## Zr3Sn2S8 in C2/m, electrons
r2SCAN + spin-orbit coupling results
remark: The undoped crystal's own electrons and holes change the coefficient by 10 μV/K or more up to 10¹⁸ per cm³ at 600 K and up to 10¹⁹ at 900 K, and the second set's often at heavier doping and lower temperature too. Those values hang on the gap, and on giving electrons and holes the same relaxation time. r2SCAN usually makes a gap too narrow. HSE06 gives these bands a gap of 1.03 eV
Seebeck coefficient S at T = 900 K and doping concentration 1e+18 cm⁻³: -5 μV/K
Seebeck coefficient S at T = 900 K and doping concentration 1e+19 cm⁻³: -378 μV/K
Seebeck coefficient S at T = 900 K and doping concentration 1e+20 cm⁻³: -278 μV/K
Seebeck coefficient S at T = 900 K and doping concentration 1e+21 cm⁻³: -120 μV/K

## LaBiO3 in No. 161, conduction-band electrons
HSE06 + spin-orbit coupling results
Seebeck coefficient S at T = 900 K and doping concentration 1e+18 cm⁻³: -764 μV/K
Seebeck coefficient S at T = 900 K and doping concentration 1e+19 cm⁻³: -566 μV/K
Seebeck coefficient S at T = 900 K and doping concentration 1e+20 cm⁻³: -367 μV/K
Seebeck coefficient S at T = 900 K and doping concentration 1e+21 cm⁻³: -170 μV/K

## O1-NiO2 in No. 164, hole carriers
r2SCAN+U + spin-orbit coupling results
remark: The undoped crystal's own electrons and holes change the coefficient by 10 μV/K or more up to 10¹⁸ per cm³ at 900 K, and the second set's often at heavier doping and lower temperature too. Those values hang on the gap, and on giving electrons and holes the same relaxation time. HSE06 gives these bands a gap of 2.48 eV
Seebeck coefficient S at T = 900 K and doping concentration 1e+18 cm⁻³: 816 μV/K
Seebeck coefficient S at T = 900 K and doping concentration 1e+19 cm⁻³: 688 μV/K
Seebeck coefficient S at T = 900 K and doping concentration 1e+20 cm⁻³: 490 μV/K
Seebeck coefficient S at T = 900 K and doping concentration 1e+21 cm⁻³: 292 μV/K

## monticellite (CaMgSiO4) in Pnma, electrons
r2SCAN + spin-orbit coupling results
Seebeck coefficient S at T = 900 K and doping concentration 1e+18 cm⁻³: -540 μV/K
Seebeck coefficient S at T = 900 K and doping concentration 1e+19 cm⁻³: -344 μV/K
Seebeck coefficient S at T = 900 K and doping concentration 1e+20 cm⁻³: -161 μV/K

## AgCu(BF4)2 in P-3m1, electrons
HSE06 + spin-orbit coupling results
Seebeck coefficient S at T = 900 K and doping concentration 1e+18 cm⁻³: -587 μV/K
Seebeck coefficient S at T = 900 K and doping concentration 1e+19 cm⁻³: -389 μV/K
Seebeck coefficient S at T = 900 K and doping concentration 1e+20 cm⁻³: -200 μV/K
Seebeck coefficient S at T = 900 K and doping concentration 1e+21 cm⁻³: -60 μV/K

## 21R-SiC, conduction-band electrons
r2SCAN + spin-orbit coupling results
Seebeck coefficient S at T = 900 K and doping concentration 1e+18 cm⁻³: -640 μV/K
Seebeck coefficient S at T = 900 K and doping concentration 1e+20 cm⁻³: -245 μV/K
Seebeck coefficient S at T = 900 K and doping concentration 1e+21 cm⁻³: -89 μV/K

## enargite-type Cu3PS4, hole carriers
r2SCAN + spin-orbit coupling results
remark: The undoped crystal's own electrons and holes change the coefficient by 10 μV/K or more up to 10¹⁸ per cm³ at 900 K, and the second set's often at heavier doping and lower temperature too. Those values hang on the gap, and on giving electrons and holes the same relaxation time. r2SCAN usually makes a gap too narrow. HSE06 gives these bands a gap of 2.24 eV
Seebeck coefficient S at T = 900 K and doping concentration 1e+18 cm⁻³: 741 μV/K
Seebeck coefficient S at T = 900 K and doping concentration 1e+19 cm⁻³: 556 μV/K
Seebeck coefficient S at T = 900 K and doping concentration 1e+20 cm⁻³: 360 μV/K
Seebeck coefficient S at T = 900 K and doping concentration 1e+21 cm⁻³: 180 μV/K

## Ba2NiPtO6 in No. 164, conduction-band electrons
HSE06 + spin-orbit coupling results
Seebeck coefficient S at T = 900 K and doping concentration 1e+18 cm⁻³: -788 μV/K
Seebeck coefficient S at T = 900 K and doping concentration 1e+19 cm⁻³: -589 μV/K
Seebeck coefficient S at T = 900 K and doping concentration 1e+20 cm⁻³: -391 μV/K
Seebeck coefficient S at T = 900 K and doping concentration 1e+21 cm⁻³: -196 μV/K